Task: estimate the r²SCAN result for AlB2-type tantalum diboride.
Answer: electronic density of states near the Fermi level (within about 0.2 eV) 0.318 states/eV per atom and mean carrier speed at the Fermi energy 9.110 10⁵ m/s

Task: estimate the LDA result for ordered Cd₀.₅Hg₀.₅S (space group No. 156).
Answer: volume 24.2 Å³/atom

Task: estimate the GGA-PBEsol result for Ca₃GeS (space group No. 74) ([010] axis strained uniaxially by -4.5%).
Answer: volume 26.8 Å³/atom

Q: What does GGA-PBEsol give for a 2D form of ordered W₀.₅Mo₀.₅Te₂ (biaxial strain ε∥ = -1.5%)?
A: The WF is 4.36 eV.

Task: estimate the GGA-PBE result for SrPbCd₄O₆ (space group No. 65).
Answer: volume 17.1 Å³/atom

Task: estimate the LDA result for ordered Zr₀.₇₅Hf₀.₂₅O₂ (space group No. 38).
Answer: theoretical E_gap 4.03 eV

Q: What does PET-OMAD-S (machine-learned potential) give for Si2GeSn (space group Pmm2) (+2% uniaxial strain along [001])?
A: The energy relative to the unstrained structure is 1.782 meV atom⁻¹ and the axial stress under uniaxial loading (tensile positive) is 1.266 GPa.

Task: estimate the r²SCAN result for spinel magnesium cobaltite (Fd-3m symmetry before optimization).
Answer: volume 9.4 Å³/atom

Q: What does GGA-PBE give for potassium trifluorozincate fluoroperovskite?
A: The ε(0) is 10.6.
When it is measured, the static permittivity is 8.85.

Task: estimate the GGA-PBE result for KNaCr2F8 (space group Immm).
Answer: theoretical E_gap 1.32 eV

Task: estimate the WC result for cubic double perovskite Ba₂MgOsO₆ (3 GPa).
Answer: electronic density of states near the Fermi level (within about 0.2 eV) 0.501 states/eV per atom, spin polarization near EF 57.07 % and largest local magnetic moment (spin contribution) 0.943 μ_B

Task: estimate the LDA result for ordered Sn₀.₅Ge₀.₂₅Si₀.₂₅ (space group No. 6) (-3% [001] uniaxial strain, lateral dimensions fixed).
Answer: energy relative to the unstrained structure 9.458 meV atom⁻¹ and axial stress under uniaxial loading (tensile positive) -3.760 GPa

Task: estimate the HSE06@PBE result for α-lithium aluminum oxide (space group No. 166) (-1% (0001) biaxial strain).
Answer: theoretical E_gap 8.62 eV

Q: What does r²SCAN give for a 2D form of HfSe₂ (hafnium diselenide)?
A: The average nearest-neighbor distance is 2.675 Å, the vertical height h between the lowest and highest atoms is 3.105 Å, the unit cell dimension a is 3.774 Å and the Se-site bond length averaged over the 3 nearest neighbours is 2.675 Å.

Q: What does LDA give for Zn₂PbTe₃ (space group No. 156)?
A: The orientationally averaged effective hole mass (harmonic average) is 0.363 mₑ.

Q: What does PET-MAD-S 1.6 (machine-learned potential) give for InGa₅As₂Sb₄ (space group No. 156)?
A: The C44 is 27.64 GPa, the νH is 0.254, the Vickers hardness predicted by an empirical model is 4.632 GPa, the longitudinal wave velocity of the polycrystalline aggregate is 4.120 km s⁻¹, the speed of sound (shear waves, polycrystal) is 2.367 km s⁻¹ and the Debye temperature from elastic constants is 258.4 K.